Calculated properties

rutile niobium dioxide, P = 6 GPa | WC (remark: doubtful: it includes the strain energy of another functional's geometry) | enthalpy referenced to the fluorite-type polymorph -120.8 meV per atom
anatase hafnia (I4_1/amd), P = 9 GPa | r2SCAN (remark: doubtful) | enthalpy referenced to the fluorite-type polymorph 118.0 meV per atom
CaF2 (calcium fluoride) (P4_2/mnm), P = 2.5 GPa | PBEsol | enthalpy referenced to the fluorite-type polymorph 102.5 meV per atom
TiO2 (titanium dioxide) (Pca2_1), P = 6 GPa | SevenNet-0+D3(BJ) (machine-learned potential) | enthalpy referenced to the fluorite-type polymorph -125.3 meV per atom